Calculated properties

## Si9C8As (Cm, monoclinic), middle dopant–dopant configuration
DFT-r2SCAN results
shortest As···As pair distance d_min: 4.442 Å

## ZrFe2PbO6 (R3, rhombohedral)
PBEsol+U results
remark: not the ground state
largest atomic spin magnetic moment: 4.254 μB

## AuAlO2 (R-3m), (11-20) surface, 4.3 Å film
DFT-PBE results
CBM depth below vacuum: 3.85 eV

## P2-type sodium cobalt oxide, manganese on the cobalt site, 1 out of 8
DFT-PBE results
remark: doubtful
net spin magnetic moment per cell: 2.009 μB

## InAl4P3As2 (Imm2), (100) surface, 8.0 Å film
DFT-PBEsol results
surface energy per unit area: 0.82 J/m^2

## boron arsenide (P6_3/mmc, hexagonal), isolated sheet, 2 layers thick
DFT-HSE06 results
ionization potential: 5.25 eV

## Fe3Ge, slab cut parallel to the (111) plane, t ≈ 8 Å, outermost Fe atoms replaced with Os
DFT-PBE results
E_vac − EF: 4.67 eV

## SnSSe (C2/m, monoclinic), isolated sheet, 2 layers thick
PBE+D3(BJ) results
⟨dNN⟩: 2.631 Å
vertical height h between the lowest and highest atoms: 9.231 Å
mean spacing of neighbouring layers: 5.966 Å

## ZnSiN2 (P3m1), (11-20) surface, 4.6 Å film
DFT-r2SCAN results
CBM depth below vacuum: 4.25 eV

## Mg6SiGe2 (Immm, orthorhombic)
HSE06@PBE results
calculated minimum direct band gap: 0.871 eV

## rock salt magnesium sulfide, (001) facet, 10.4 Å thick film
DFT-PBE results
⟨dNN⟩: 2.564 Å
distance between the top and bottom atomic planes of the slab: 8.001 Å
smallest interatomic separation: 2.512 Å

## CoNiAl2 (P4/mmm), (110) surface, 8.0 Å film
DFT-PBE results
mean density of states in a window of roughly ±0.2 eV centred on EF: 0.613 states/eV per atom

## Zn3Cd2S4Te (R3m, rhombohedral)
Stillinger-Weber (force field) results
isotropic shear modulus μ (Hill approximation): 34.69 GPa
Young's modulus E in the Hill approximation: 91.99 GPa
stiffness matrix element C11: 152.8 GPa
stiffness matrix element C12: 71.87 GPa
stiffness matrix element C13: 57.34 GPa
stiffness matrix element C33: 122.6 GPa

## magnesium oxide, (110) facet, 8.9 Å thick film
DFT-PBEsol results
surface energy per unit area: 2.32 J/m^2
experiment: MgO (Fm-3m): mean surface energy = 1 J/m² (298 K, in vacuum or inert gas)

## α-germanium monosulfide, isolated sheet, layer count 1
GLLB-SC results
hole effective mass (harmonic mean over directions): 0.399 m0

## Sn2SiGeO8 (C2, monoclinic)
DFT-PBEsol results
remark: doubtful
hole effective mass (harmonic mean over directions): 6.064 m0